Simulation summary

We ran DFT-r2SCAN on La₂Pd₃Al₂ (Cmcm) and found that its field gradient Vzz (Al) is -0.91 ×10²¹ V/m², its field gradient's asymmetry (Al) is 0.70, its quadrupole coupling size (Al) is 3.22 MHz and its highest NQR line (Al) is 0.895 MHz.
When Rb₂AuAs (Cmcm) is calculated with r2SCAN+rVV10, the field gradient Vzz (Rb) is -2.79 ×10²¹ V/m², the field gradient's asymmetry (Rb) is 0.67, the quadrupole coupling size (Rb) is 9.01 MHz, the highest NQR line (Rb) is 4.83 MHz, the field gradient Vzz (As) is -10.2 ×10²¹ V/m² and the field gradient's asymmetry (As) is 0.01.
We ran DFT-r2SCAN on Zr₆GaP₂ (P6̄2m) and found that its field gradient Vzz (Ga) is -5.01 ×10²¹ V/m², its field gradient's asymmetry (Ga) is 0.00, its quadrupole coupling size (Ga) is 20.7 MHz, its highest NQR line (Ga) is 10.4 MHz, its field gradient Vzz (P) is 1.22 ×10²¹ V/m² and its field gradient's asymmetry (P) is 0.00.
We ran DFT-r2SCAN on CeCr₂Al₂₀ (Fd3̄m) and found that its field gradient Vzz (Ce) is 0.00 ×10²¹ V/m², its field gradient Vzz (Cr) is -1.95 ×10²¹ V/m², its field gradient's asymmetry (Cr) is 0.00, its quadrupole coupling size (Cr) is 7.08 MHz and its highest NQR line (Cr) is 3.54 MHz.
We ran DFT-r2SCAN on Ti₃FeRh₂ (Cmmm) and found that its field gradient Vzz (Fe) is -2.23 ×10²¹ V/m², its field gradient's asymmetry (Fe) is 0.13, its field gradient Vzz (Rh) is 1.68 ×10²¹ V/m² and its field gradient's asymmetry (Rh) is 0.70.
We ran DFT-r2SCAN on TiCuAl₂ (P4/mmm) and found that its field gradient Vzz (Ti) is 3.81 ×10²¹ V/m², its field gradient's asymmetry (Ti) is 0.00, its quadrupole coupling size (Ti) is 22.7 MHz, its highest NQR line (Ti) is 4.87 MHz, its field gradient Vzz (Cu) is 0.48 ×10²¹ V/m² and its field gradient's asymmetry (Cu) is 0.00.
We ran r2SCAN+rVV10 on Y6SnSb2Te3 (C2/m) and found that its field gradient Vzz (Sn) is 1.04 ×10²¹ V/m², its field gradient's asymmetry (Sn) is 0.48, its field gradient Vzz (Sb) is 1.64 ×10²¹ V/m², its field gradient's asymmetry (Sb) is 0.30, its quadrupole coupling size (Sb) is 21.6 MHz and its highest NQR line (Sb) is 6.37 MHz.
We ran r2SCAN+rVV10 on PHSF₂ (P2₁/c) and found that its field gradient Vzz (S) is 16.3 ×10²¹ V/m², its field gradient's asymmetry (S) is 0.15, its quadrupole coupling size (S) is 27.3 MHz and its highest NQR line (S) is 13.7 MHz.
We ran r2SCAN+rVV10 on H₂BOF₃ (P2₁/c) and found that its field gradient Vzz (B) is 0.47 ×10²¹ V/m², its field gradient's asymmetry (B) is 0.64, its quadrupole coupling size (B) is 0.462 MHz, its highest NQR line (B) is 0.246 MHz, its field gradient Vzz (O) is -14.6 ×10²¹ V/m² and its field gradient's asymmetry (O) is 0.30.
We ran DFT-r2SCAN on Ti₄SbAs₂P (P3̄m1) and found that its field gradient Vzz (Sb) is -6.34 ×10²¹ V/m², its field gradient's asymmetry (Sb) is 0.00, its quadrupole coupling size (Sb) is 83.3 MHz, its highest NQR line (Sb) is 25.0 MHz, its field gradient Vzz (As) is -1.25 ×10²¹ V/m² and its field gradient's asymmetry (As) is 0.00.
We ran DFT-r2SCAN on Pd₈BiTe₂ (Cm) and found that its field gradient Vzz (Bi) is -33.1 ×10²¹ V/m², its field gradient's asymmetry (Bi) is 0.90, its quadrupole coupling size (Bi) is 337 MHz, its highest NQR line (Bi) is 52.3 MHz, its field gradient Vzz (Te) is 8.33 ×10²¹ V/m² and its field gradient's asymmetry (Te) is 0.73.
When Ca₆AsP₂N (P2₁/c) is calculated with DFT-r2SCAN, the field gradient Vzz (As) is 6.76 ×10²¹ V/m², the field gradient's asymmetry (As) is 0.67, the quadrupole coupling size (As) is 50.8 MHz, the highest NQR line (As) is 27.2 MHz, the field gradient Vzz (P) is -1.65 ×10²¹ V/m² and the field gradient's asymmetry (P) is 0.63.
We ran DFT-r2SCAN on TiCuGeSi (P4/nmm) and found that its field gradient Vzz (Ti) is -0.71 ×10²¹ V/m², its field gradient's asymmetry (Ti) is 0.00, its quadrupole coupling size (Ti) is 4.26 MHz, its highest NQR line (Ti) is 0.913 MHz, its field gradient Vzz (Cu) is 1.29 ×10²¹ V/m² and its field gradient's asymmetry (Cu) is 0.00.
When TlCu2Te2 (I4/mmm) is calculated with DFT-r2SCAN, the field gradient Vzz (Tl) is -0.49 ×10²¹ V/m², the field gradient's asymmetry (Tl) is 0.00, the field gradient Vzz (Cu) is 0.81 ×10²¹ V/m², the field gradient's asymmetry (Cu) is 0.00, the quadrupole coupling size (Cu) is 4.33 MHz and the highest NQR line (Cu) is 2.17 MHz.
We ran DFT-r2SCAN on ScIrO₄ (P2₁/c) and found that its field gradient Vzz (Sc) is -3.88 ×10²¹ V/m², its field gradient's asymmetry (Sc) is 0.47, its quadrupole coupling size (Sc) is 20.7 MHz and its highest NQR line (Sc) is 4.32 MHz.
We ran DFT-r2SCAN on Ti₃TaPd₂ (P4/mmm) and found that its field gradient Vzz (Ta) is 15.5 ×10²¹ V/m², its field gradient's asymmetry (Ta) is 0.04, its quadrupole coupling size (Ta) is 1191 MHz, its highest NQR line (Ta) is 255 MHz, its field gradient Vzz (Pd) is -5.08 ×10²¹ V/m² and its field gradient's asymmetry (Pd) is 0.04.
When YPt4Ga2Al (R-3m) is calculated with DFT-r2SCAN, the field gradient Vzz (Y) is -0.41 ×10²¹ V/m², the field gradient's asymmetry (Y) is 0.00, the field gradient Vzz (Ga) is 10.0 ×10²¹ V/m², the field gradient's asymmetry (Ga) is 0.00, the quadrupole coupling size (Ga) is 41.4 MHz and the highest NQR line (Ga) is 20.7 MHz.
When NbInSb (Fddd) is calculated with DFT-r2SCAN, the field gradient Vzz (Nb) is -9.38 ×10²¹ V/m², the field gradient's asymmetry (Nb) is 0.52, the quadrupole coupling size (Nb) is 72.6 MHz, the highest NQR line (Nb) is 11.8 MHz, the field gradient Vzz (In) is -28.2 ×10²¹ V/m² and the field gradient's asymmetry (In) is 0.67.
We ran DFT-r2SCAN on ZnSnSi2O6 (C2/c) and found that its field gradient Vzz (Si) is -2.42 ×10²¹ V/m² and its field gradient's asymmetry (Si) is 0.26.
We ran DFT-r2SCAN on Y₂Cu₇Ga₃ (P2/m) and found that its field gradient Vzz (Y) is 5.04 ×10²¹ V/m² and its field gradient's asymmetry (Y) is 0.27.
We ran r2SCAN+rVV10 on La6As3Te2Se (C2/m) and found that its field gradient Vzz (Te) is 0.57 ×10²¹ V/m², its field gradient's asymmetry (Te) is 0.77, its field gradient Vzz (Se) is -0.62 ×10²¹ V/m² and its field gradient's asymmetry (Se) is 0.36.
When Ca2Ag4F9 (C2/c) is calculated with DFT-r2SCAN, the field gradient Vzz (Ca) is -1.57 ×10²¹ V/m², the field gradient's asymmetry (Ca) is 0.73, the quadrupole coupling size (Ca) is 1.55 MHz and the highest NQR line (Ca) is 0.314 MHz.
When Na₂HgCdF₆ (P2₁/c) is calculated with DFT-r2SCAN, the field gradient Vzz (Na) is -1.06 ×10²¹ V/m², the field gradient's asymmetry (Na) is 0.51, the quadrupole coupling size (Na) is 2.66 MHz, the highest NQR line (Na) is 1.39 MHz, the field gradient Vzz (Cd) is 2.82 ×10²¹ V/m² and the field gradient's asymmetry (Cd) is 0.76.
We ran DFT-r2SCAN on YPt₁₀Bi (Pmmm) and found that its field gradient Vzz (Y) is 9.73 ×10²¹ V/m², its field gradient's asymmetry (Y) is 0.04, its field gradient Vzz (Bi) is 52.6 ×10²¹ V/m², its field gradient's asymmetry (Bi) is 0.03, its quadrupole coupling size (Bi) is 537 MHz and its highest NQR line (Bi) is 89.5 MHz.